[DFT-HSE06] SiO2 on a Si(001) substrate (model #3), Si dangling bond (backed by three Si, a centre of the Pb family) with added SH near the interface, 0.9 Å into the Si from interface 1 (remark: one site in one model): total spin magnetic moment (q = 0) = 0.00 μB
[r2SCAN+rVV10] adsorbate-free amorphous InGaZnO4, reaction HfCl3* → HfCl2* + Cl* (further dissociation; following HfCl4 → HfCl3* + Cl*; the grafted Hf is bonded to three O of the surface), 1.16 nm² cell (remark: not checked against measurements; one patch of a glass that a learned potential made; other bonds change too): reaction energy = 0.28 eV